Computed values

We ran ωB97M-V//ωB97X-D3(BJ) on the silyl-transfer reaction MoO$_2$F$_2$ + Si$_2$Cl$_6$ → MoO$_2$(SiCl$_3$)F + SiCl$_3$F in the gas phase (remark: not checked against measurements; a species has a lower, rearranged form) and found that its reaction enthalpy at 298 K is -30.6 kJ/mol, its Gibbs energy of reaction at 100 °C and 1 bar is -37.3 kJ/mol, its Gibbs energy of reaction at 200 °C and 1 bar is -39.1 kJ/mol, its Gibbs energy of reaction at 300 °C and 1 bar is -40.9 kJ/mol and its Gibbs energy of reaction at 400 °C and 1 bar is -42.7 kJ/mol.
When the gas-phase reaction MoH2Cp2 + SiF(OSiH3)3 → MoH2CpF + Si(OSiH3)3(cyclo[CHCHCHCHCH]) (second reactant: a molecular model of a fluoride; surface modeled: silica) is calculated with PBE0-D3(BJ)//ωB97X-D3(BJ) (remark: not checked against measurements), the reaction enthalpy at 298 K is 249.1 kJ/mol.
When the abstraction reaction Ti(CH$_3$)Cl$_3$ + SiCl$_3$ → Ti(CH$_3$)Cl$_2$ + SiCl$_4$ in the gas phase is calculated with PBE0-D3(BJ)//ωB97X-D3(BJ) (remark: the same calculation in ωB97M-V missed its lab check on transition metals' reaction enthalpies), the reaction enthalpy at 298 K is -44.1 kJ/mol.
We ran PBE0-D3(BJ)//ωB97X-D3(BJ) on the vapor-phase conversion of RhH(PF$_3$)$_3$ into RhH$_2$(OH)(PF$_3$)$_3$ via H$_2$O oxidative addition (remark: the same calculation in ωB97M-V missed its lab check on transition metals' reaction enthalpies; a species has a lower, rearranged form) and found that its reaction enthalpy at 298 K is 54.2 kJ/mol.
We ran PBE0-D3(BJ)//ωB97X-D3(BJ) on the gas-phase ligand exchange Hf(N(CH3)2)3Cp + AlCl3 → Hf(N(CH3)2)3Cl + AlCpCl2 (remark: not checked against measurements) and found that its reaction enthalpy at 298 K is 6.4 kJ/mol.
We ran PBE0-D3(BJ)//ωB97X-D3(BJ) on the reaction of Ta(NH$_2$)$_2$F$_3$ with NH$_3$ to form Ta(NH$_2$)$_3$F$_2$ and HF in the gas phase (remark: the same calculation in ωB97M-V missed its lab check on transition metals' reaction enthalpies) and found that its reaction enthalpy at 298 K is 88.3 kJ/mol.
When the gas-phase oxidative addition CuCp + SiH4 → CuH(SiH3)Cp is calculated with ωB97M-V//ωB97X-D3(BJ) (remark: this method missed its lab check on transition metals' reaction enthalpies; a species has a lower, rearranged form; a species is a high-lying triplet, not what would really form), the reaction enthalpy at 298 K is 184.2 kJ/mol, the Gibbs energy of reaction at 100 °C and 1 bar is 216.1 kJ/mol, the Gibbs energy of reaction at 200 °C and 1 bar is 225.4 kJ/mol, the Gibbs energy of reaction at 300 °C and 1 bar is 234.5 kJ/mol and the Gibbs energy of reaction at 400 °C and 1 bar is 243.5 kJ/mol.
We ran ωB97M-V//ωB97X-D3(BJ) on the gas-phase abstraction Sc(N(CH$_3$)$_2$)3 + OH → Sc(CH$_3$NCH$_2$)(N(CH$_3$)$_2$)2 + H$_2$O (remark: this method missed its lab check on transition metals' reaction enthalpies) and found that its reaction enthalpy at 298 K is -150.2 kJ/mol, its Gibbs energy of reaction at 100 °C and 1 bar is -157.3 kJ/mol, its Gibbs energy of reaction at 200 °C and 1 bar is -159.3 kJ/mol, its Gibbs energy of reaction at 300 °C and 1 bar is -161.3 kJ/mol and its Gibbs energy of reaction at 400 °C and 1 bar is -163.3 kJ/mol.
When the vapor-phase conversion of CoH(PF$_3$)$_3$ into CoH$_2$(NH$_2$)(PF$_3$)$_3$ via NH$_3$ oxidative addition is calculated with PBE0-D3(BJ)//ωB97X-D3(BJ) (remark: the same calculation in ωB97M-V missed its lab check on transition metals' reaction enthalpies; a species has a lower, rearranged form; the path may end in a higher isomer of the product; a species is a high-lying quintet, not what would really form), the reaction enthalpy at 298 K is 271.0 kJ/mol.
We ran PW6B95-D3(BJ)//ωB97X-D3(BJ) on the gas-phase insertion Mo((CH3)3CN)2Cl2 + SiCl2 → Mo((CH3)3CN)2(SiCl3)Cl (remark: the same calculation in ωB97M-V missed its lab check on transition metals' reaction enthalpies) and found that its reaction enthalpy at 298 K is -158.7 kJ/mol.
We ran ωB97M-V//ωB97X-D3(BJ) (ωB97X-V for some structures) on the gas-phase addition MoOCl4 + SiH3N(CH3)2 → Mo(N(CH3)2)(SiH3O)Cl4 (remark: not checked against measurements) and found that its reaction enthalpy at 298 K is -33.9 kJ/mol, its Gibbs energy of reaction at 100 °C and 1 bar is 29.0 kJ/mol, its Gibbs energy of reaction at 200 °C and 1 bar is 46.9 kJ/mol, its Gibbs energy of reaction at 300 °C and 1 bar is 64.8 kJ/mol and its Gibbs energy of reaction at 400 °C and 1 bar is 82.6 kJ/mol.
When the reaction of Nb(CH$_3$)$_3$Cl$_2$ with HI to form Nb(CH$_3$)$_2$Cl$_2$I and CH$_4$ in the gas phase is calculated with ωB97M-V//ωB97X-D3(BJ) (remark: this method missed its lab check on transition metals' reaction enthalpies), the reaction enthalpy at 298 K is -133.5 kJ/mol, the Gibbs energy of reaction at 100 °C and 1 bar is -129.7 kJ/mol, the Gibbs energy of reaction at 200 °C and 1 bar is -128.9 kJ/mol, the Gibbs energy of reaction at 300 °C and 1 bar is -127.8 kJ/mol and the Gibbs energy of reaction at 400 °C and 1 bar is -126.6 kJ/mol.
We ran ωB97M-V//ωB97X-D3(BJ) on the reaction of Sn(CH$_3$)$_4$ with CH$_3$SH to form Sn(CH$_3$S)(CH$_3$)$_3$ and CH$_4$ in the gas phase and found that its reaction enthalpy at 298 K is -81.5 kJ/mol, its Gibbs energy of reaction at 100 °C and 1 bar is -78.2 kJ/mol, its Gibbs energy of reaction at 200 °C and 1 bar is -76.7 kJ/mol, its Gibbs energy of reaction at 300 °C and 1 bar is -75.0 kJ/mol and its Gibbs energy of reaction at 400 °C and 1 bar is -73.1 kJ/mol.
We ran ωB97M-V//ωB97X-D3(BJ) on the oxidative addition reaction IrCl3 + Si2H6 → Ir(SiH3)2Cl3 in the gas phase (remark: this method missed its lab check on transition metals' reaction enthalpies; a species has a lower, rearranged form; strong spin-orbit coupling is left out) and found that its reaction enthalpy at 298 K is -175.3 kJ/mol, its Gibbs energy of reaction at 100 °C and 1 bar is -106.9 kJ/mol, its Gibbs energy of reaction at 200 °C and 1 bar is -88.4 kJ/mol, its Gibbs energy of reaction at 300 °C and 1 bar is -70.0 kJ/mol and its Gibbs energy of reaction at 400 °C and 1 bar is -51.8 kJ/mol.
When the gas-phase formation of HfH$_4$ and AlH$_2$Cl from HfH$_3$Cl and AlH$_3$ via ligand exchange is calculated with PBE0-D3(BJ)//ωB97X-D3(BJ) (remark: not checked against measurements), the reaction enthalpy at 298 K is 61.5 kJ/mol.
When the reaction of Ta(CH$_3$)$_2$(NH$_2$)Cl$_2$ with NH$_3$ to form Ta(CH$_3$)(NH$_2$)$_2$Cl$_2$ and CH$_4$ in the gas phase is calculated with CCSD(T)//ωB97X-D3(BJ) (remark: the same calculation in ωB97M-V missed its lab check on transition metals' reaction enthalpies), the reaction enthalpy at 298 K is -109.5 kJ/mol.
We ran r2SCAN-D4//ωB97X-D3(BJ) on the gas-phase protolysis Pt(CH3)(cod)F + HF → Pt(cod)F2 + CH4 (cod: 1,5-cyclooctadiene) (remark: the same calculation in ωB97M-V missed its lab check on transition metals' reaction enthalpies) and found that its reaction enthalpy at 298 K is -38.7 kJ/mol.
When the gas-phase protolysis Nb(CH3O)3F2 + CH3OH → Nb(CH3O)4F + HF is calculated with ωB97M-V//ωB97X-D3(BJ) (remark: this method missed its lab check on transition metals' reaction enthalpies), the reaction enthalpy at 298 K is 30.0 kJ/mol, the Gibbs energy of reaction at 100 °C and 1 bar is 36.5 kJ/mol, the Gibbs energy of reaction at 200 °C and 1 bar is 38.8 kJ/mol, the Gibbs energy of reaction at 300 °C and 1 bar is 41.0 kJ/mol and the Gibbs energy of reaction at 400 °C and 1 bar is 43.1 kJ/mol.
We ran ωB97M-V//ωB97X-D3(BJ) on the protolysis reaction ReF6(g) + (CH3)2NNH2(g) → Re(CH3N(CH3)NH)F5(g) + HF(g) (remark: this method missed its lab check on transition metals' reaction enthalpies; strong spin-orbit coupling is left out) and found that its reaction enthalpy at 298 K is -101.7 kJ/mol, its Gibbs energy of reaction at 100 °C and 1 bar is -86.9 kJ/mol, its Gibbs energy of reaction at 200 °C and 1 bar is -83.2 kJ/mol, its Gibbs energy of reaction at 300 °C and 1 bar is -79.6 kJ/mol and its Gibbs energy of reaction at 400 °C and 1 bar is -76.3 kJ/mol.
When the gas-phase protolysis Rh(EtCp)(chd) + N2H4 → Rh(NH2NH)(chd) + EtCpH (EtCpH: 1-ethylcyclopentadiene, chd: 1,3-cyclohexadiene) is calculated with r2SCAN-D4//ωB97X-D3(BJ) (remark: the same calculation in ωB97M-V missed its lab check on transition metals' reaction enthalpies), the reaction enthalpy at 298 K is 133.2 kJ/mol.
When the reaction of ReF$_6$ with CH$_3$OH to form Re(CH$_3$O)F$_5$ and HF in the gas phase is calculated with CCSD(T)//ωB97X-D3(BJ) (remark: the same calculation in ωB97M-V missed its lab check on transition metals' reaction enthalpies; strong spin-orbit coupling is left out), the reaction enthalpy at 298 K is -63.6 kJ/mol.
We ran PW6B95-D3(BJ)//ωB97X-D3(BJ) on the abstraction reaction Si(OCH$_3$)$_4$ + NH$_2$ → Si(OCH$_2$)(OCH$_3$)$_3$ + NH$_3$ in the gas phase and found that its reaction enthalpy at 298 K is -43.9 kJ/mol.
We ran r2SCAN-D4//ωB97X-D3(BJ) on the reaction of Ta(CH$_3$)$_3$(OH)Cl with H$_2$O to form Ta(CH$_3$)$_3$(OH)$_2$ and HCl in the gas phase (remark: the same calculation in ωB97M-V missed its lab check on transition metals' reaction enthalpies) and found that its reaction enthalpy at 298 K is 17.0 kJ/mol.
We ran ωB97M-V//ωB97X-D3(BJ) on the gas-phase reaction Hf(CH3)2Cp2 + SiCl(OSiH3)3 → Hf(CH3)2CpCl + Si(OSiH3)3(cyclo[CHCHCHCHCH]) (second reactant: a molecular model of a chloride; surface modeled: silica) (remark: not checked against measurements) and found that its reaction enthalpy at 298 K is 56.1 kJ/mol, its Gibbs energy of reaction at 100 °C and 1 bar is 47.8 kJ/mol, its Gibbs energy of reaction at 200 °C and 1 bar is 45.3 kJ/mol, its Gibbs energy of reaction at 300 °C and 1 bar is 42.7 kJ/mol and its Gibbs energy of reaction at 400 °C and 1 bar is 40.0 kJ/mol.